DFT results

Crystal & Space group & Case & Theory & Remark & Result \\
\hline
Y0.125Gd0.875TiO3 & Pnma & random alloy & HSE & - & computed energy gap 2.08 eV \\
GaFeCaO$_{4}$(110) slab & Cmcm & outermost layer a half layer of Ca, subsurface 2 O, from the bulk band edges & r2SCAN+U & - & CBM depth below vacuum 1.18 eV \\
α-V$_{2}$Cu$_{3}$O$_{8}$(010) slab & - & outermost layer O (out of VO$_{2}$), subsurface VO (out of VO$_{2}$) and CuO & r²SCAN & - & sphere-integrated magnetic moment of the topmost copper atoms 0.58 Bohr magnetons \\
Al$_{4}$Ga$_{3}$CuBa$_{2}$ & P-4m2 & Vac$_{\mathrm{Al}}^{0}$, 1d site (0, 0, 0.5), under Al-rich conditions & r²SCAN & - & unrelaxed formation energy E$_{f}$ 1.22 eV; change in total magnetic moment 0.0 Bohr magnetons \\
Ga$_{2}$BaSe$_{4}$ & Cccm & - & r2SCAN+rVV10 with HSE06 band edges & only lower bounds & p-type Fermi-level pinning energy relative to the valence band maximum 0.15 eV; E$_{C}$ − E$_{F}$ at the n-type dopability limit -0.06 eV \\
bixbyite In2O3 & Ia-3 & Ti on In's site next to a vacancy of In & r²SCAN & the host may rearrange around Ti_In–v_In(+2); the host may rearrange around v_In(+1) & binding energy E$_{b}$ ((Ti$_{\mathrm{In}}$-Vac$_{\mathrm{In}}$)$^{+2}$ from Ti$_{\mathrm{In}}^{+1}$ + Vac$_{\mathrm{In}}^{+1}$, > 0 is attractive) 0.24 eV \\
hafnon (HfSiO$_{4}$) & - & Al$_{\mathrm{i}}$ & r2SCAN with HSE06 band edges & - & spectral width of the emission at T = 300 K (h⁺ capture, initial q = 0) 0.69 eV \\
InBa$_{2}$O$_{3}$F & P4/nmm & F$_{\mathrm{O}}$, Wyckoff position 2c at (0.25, 0.25, 0.92), growth conditions giving the defect its lowest formation energy & r2SCAN with HSE06 band edges & further charges may be stable & defect formation energy ΔH$_{D}$,q (q = +1, E$_{F}$ = E$_{V}$) -1.71 eV; defect formation energy ΔH$_{D}$,q (q = -1, E$_{F}$ = E$_{V}$) 4.61 eV \\
V$_{2}$BaTeO$_{8}$ & P2$_{1}$/c & La$_{\mathrm{Ba}}$ & r2SCAN with HSE06 band edges & - & (+1/0) donor level above the valence band 2.54 eV; (+1/0) donor level below the conduction band 1.34 eV \\
GaLaOS$_{2}$ & Pbcm & Vac$_{\mathrm{La}}$ & HSE & - & (-1/-3) transition level above the valence band 1.18 eV; (-1/-3) transition level below the conduction band 1.86 eV \\
NbTe2 & P63/mmc & - & r2SCAN+rVV10 & - & area-normalized exfoliation energy 22.1 meV/Å^2; E$_{exfol}$/atom 88 meV per atom; depth of the monolayer valence band maximum below the vacuum level 5.19 eV \\
SrCu2O3 & Cmmm & (111) surface, ending in O over Cu, from the bulk band edges & HSE & - & valence band maximum below the vacuum level 5.24 eV \\
Cu$_{2}$BaGeS$_{4}$ & P3$_{1}$21 & Vac$_{\mathrm{Ge}}$, under the most favorable growth conditions for the defect & r2SCAN with HSE06 band edges & further charges may be stable & defect formation enthalpy with the Fermi energy at midgap 2.43 eV \\
Au$_{2}$Sr$_{4}$BaO$_{8}$ & I4/mmm & Li$_{\mathrm{Sr}}$ & r2SCAN with HSE06 band edges & further charges may be stable & ZPL energy for electron capture by the 0 charge state 2.38 eV; Franck–Condon shift for electron capture at charge 0 0.70 eV; ⟨ħω⟩ (e⁻ capture, initial q = 0) 57 meV; lower bound on the Huang–Rhys factor S for electron capture in charge state 0 12.3; classical electron capture barrier ΔE$_{b}$ (initial charge 0) 1.02 eV; PL peak position for radiative electron capture by the 0 charge state 1.69 eV \\
Cu$_{2}$P$_{7}$ & C2/m & Vac$_{\mathrm{P}}$, 8j site at (0.02, 0.25, 0.58), most favorable growth conditions for the defect & r2SCAN with HSE06 band edges & further charges may be stable & defect formation enthalpy with the Fermi energy at midgap 1.35 eV \\
hexagonal MgRbF$_{3}$ & - & Li$_{\mathrm{Mg}}$, Wyckoff position 4f (1/3, 2/3, 0.65) & r2SCAN with HSE06 band edges & further charges may be stable & number of unpaired electrons per defect of charge 0 1; number of unpaired electrons per defect of charge -1 0.00 \\
Al$_{7}$GaN$_{8}$ & Cm & Mg$_{\mathrm{Al}}$, 2a position (0.09, 0, 0.67), optimal growth conditions for forming this defect & r2SCAN with HSE06 band edges & further charges may be stable & defect formation energy ΔH$_{D}$,q (q = 0, E$_{F}$ = E$_{V}$) 2.12 eV; defect formation energy ΔH$_{D}$,q (q = -1, E$_{F}$ = E$_{V}$) 3.15 eV \\
Be$_{0.5}$Zn$_{0.5}$SiN$_{2}$ & Pna2$_{1}$ & random-alloy phase & r²SCAN & - & volume 9.3 Å3/atom \\
CrLa$_{3}$N$_{5}$(100) slab & I4/mcm & outermost layer La, subsurface 2 N, from the bulk band edges & HSE & The ionisation energy lies outside the usual range, so it may be wrong & valence band maximum below the vacuum level 2.01 eV \\
wurtzite InAs & - & H$_{\mathrm{i}}$, under the most favorable growth conditions for the defect & r2SCAN+rVV10 with HSE06 band edges & - & defect formation energy ΔH$_{D}$,q (q = +1, E$_{F}$ = E$_{V}$) 1.30 eV; defect formation energy ΔH$_{D}$,q (q = 0, E$_{F}$ = E$_{V}$) 1.76 eV; defect formation energy ΔH$_{D}$,q (q = -1, E$_{F}$ = E$_{V}$) 2.79 eV \\
Ti$_{2}$Ir$_{2}$BiAs & No. 6 & Ir vacancy defect, 1a site (0.74, 0, 0.01), most favorable growth conditions for the defect & r2SCAN with HSE06 band edges & - & defect formation energy ΔH$_{D}$,q (q = +1, E$_{F}$ = E$_{V}$) 0.36 eV; defect formation energy ΔH$_{D}$,q (q = 0, E$_{F}$ = E$_{V}$) 1.15 eV; defect formation energy ΔH$_{D}$,q (q = -1, E$_{F}$ = E$_{V}$) 2.16 eV; defect formation energy ΔH$_{D}$,q (q = -2, E$_{F}$ = E$_{V}$) 3.36 eV \\
CuP$_{2}$Se & Pbca & N$_{\mathrm{Se}}$, under the most favorable growth conditions for the defect & r2SCAN+rVV10 with HSE06 band edges & - & defect formation enthalpy with the Fermi energy at midgap 2.83 eV \\
Ce$_{2}$NCl$_{3}$(011) slab & Ibam & outermost layer Ce, subsurface Cl, from the bulk band edges & HSE & - & valence band maximum below the vacuum level 4.88 eV \\
BiOSe(103) slab & I4/mmm & outermost layer OSe, subsurface 2 Bi, from the bulk band edges & HSE & - & valence band maximum below the vacuum level 5.24 eV \\
MgTe$_{0.756}$Se$_{0.244}$ & F-43m & random-alloy phase & r2SCAN+rVV10 & - & mean first-shell distance R for Mg–Te pairs 2.78 Å; mean first-shell distance R for Mg–Se pairs 2.60 Å \\
wurtzite GaN & - & platinum diffusing interstitially, q = 0 & HSE & - & migration barrier in the (0 0 1) plane 1.16 eV \\
CaCr$_{1.5}$Al$_{0.5}$O$_{4}$ & Pnma & random-alloy phase & r2SCAN+U & - & average magnitude of the local Cr spin moment (atomic spheres) 2.42 Bohr magnetons \\
SnPtTh(100) slab & F-43m & outermost layer ThSn, subsurface Pt, from the bulk band edges & r²SCAN & - & CBM depth below vacuum 2.99 eV \\
FeMoN2 & P63/mmc & (10-14) surface, ending in N over FeMo & r²SCAN & - & WF 4.20 eV \\
InSc$_{4}$N$_{3}$(0001) slab & P6$_{3}$/mmc & outermost layer In, subsurface Sc & r²SCAN & - & WF 4.36 eV \\
Sc6IrTe2 & P-62m & neutral Te vacancy, Te-rich & r²SCAN & - & E$_{form}$ 4.01 eV \\
zinc-blende GaAs & F-43m & Ba on Ga's site & DD-RSH-CAM & - & (+1/0) donor level above the valence band 0.45 eV; (+1/0) donor level below the conduction band 1.07 eV; (0/-1) acceptor level above the valence band 0.75 eV; (0/-1) acceptor level below the conduction band 0.78 eV \\